{"formula": "hcp Li", "sg": "P63/mmc", "xc": "PBE", "DOS within ~0.2 eV of E_F [states/eV per atom]": 0.489}
{"formula": "CuAu-ordered Ga2SbAs", "sg": "P-4m2", "case": "-1.6% biaxial strain in the (110) plane", "xc": "PBE", "a-axis lattice constant [Å]": 4.236, "lattice constant c [Å]": 5.895, "crystal density [g/cc]": 5.279, "average nearest-neighbor distance [Å]": 2.554, "shortest Sb nearest-neighbour distance [Å]": 2.637, "d_max from Sb to its first coordination shell [Å]": 2.637}
{"formula": "VTiS4", "sg": "P-3m1", "case": "under biaxial strain of -2.4% in the (0001) plane, other dimensions fixed", "xc": "PBE+D3(BJ)", "remark": "doubtful", "E_strain [meV per atom]": 11.08}
{"formula": "RbNa7Ni2O6", "sg": "C2/m", "xc": "PBE+U", "formation energy per atom [eV atom⁻¹]": -1.4}
{"formula": "PtHfS2Te2", "case": "freestanding sheet", "xc": "r2SCAN", "remark": "doubtful", "electron work function [eV]": 4.5}
{"formula": "FeAsS", "sg": "P21/c", "case": "-1.5% biaxial strain in the (100) plane", "xc": "PBE", "remark": "doubtful", "direction-averaged hole mass m_h (harmonic mean) [m_0]": 0.966, "E_strain [meV per atom]": 8.399, "mean in-plane stress (negative in compression) [GPa]": -6.252}
{"formula": "ordered Zr0.25Ti0.75Si", "sg": "Pm", "case": "+3.6% (001) biaxial strain", "xc": "PBEsol", "d_max from Ti to its first coordination shell [Å]": 2.826, "strain perpendicular to the (001) plane [%]": -2.914}
{"formula": "TlCe3", "sg": "Pm-3m", "case": "+2% (001) biaxial strain", "xc": "r2SCAN", "DOS within ~0.2 eV of E_F [states/eV per atom]": 1.651, "mean Fermi speed [10⁵ m/s]": 0.971, "near-E_F spin polarization [%]": 70.26, "largest local spin magnetic moment μ_spin [μ_B]": 1.321}
{"formula": "HfTiSi4", "sg": "F222", "xc": "optB86b-vdW", "formation energy per atom [eV atom⁻¹]": -0.5}
{"formula": "SnPbO2Te", "sg": "I4mm", "xc": "r2SCAN", "remark": "doubtful: it includes the strain energy of another functional's geometry", "formation energy per atom [eV atom⁻¹]": -1.0}
{"formula": "SnCsClI2", "sg": "P4/mmm", "case": "at 4 gigapascals", "xc": "LAK", "volume per atom [Å3/atom]": 39}
{"formula": "ordered Mg0.5Zn0.5O", "sg": "Cm", "case": "uniaxially strained by +1% along [100]", "xc": "PBE", "a-axis lattice constant [Å]": 11.99, "b [Å]": 3.292, "lattice constant c [Å]": 7.723, "crystal density [g/cc]": 4.104, "average nearest-neighbor distance [Å]": 1.992, "shortest Zn nearest-neighbour distance [Å]": 1.993}
{"formula": "Sn2AuAg5", "sg": "Pmm2", "xc": "PBEsol", "DOS within ~0.2 eV of E_F [states/eV per atom]": 0.297}
{"formula": "GaSc3P4", "sg": "Cm", "xc": "PBEsol", "calculated bandgap energy [eV]": 1.3}
{"formula": "Mo2WSi6", "sg": "C222", "case": "uniaxially strained by -1.6% along [001]", "xc": "PBEsol", "volume per atom [Å3/atom]": 13}
{"formula": "NaGe2N3", "sg": "Cmc21", "case": "uniaxially strained by -1.5% along [010]", "xc": "r2SCAN+D3(BJ)-ATM", "volume per atom [Å3/atom]": 12}